DFT results

* tetragonal SrTiO$_{3}$, Mn$_\text{Ti}$ defect, charge 0, spin 3/2, about C1 symmetry, nucleus: Sr with 12 O at 2.67 to 2.88 Å, 3.34 Å from the atom with the most spin, mean of 6 alike: DD-PBE0 on HSE06 geometries (remark: some of the distortion may be the host's own; its structure isn't quite that of the measured centre) nuclear quadrupole coupling constant of ⁸⁷Sr 2.53 MHz, spin-up minus spin-down electron count in the atom's Voronoi cell 0.002 electrons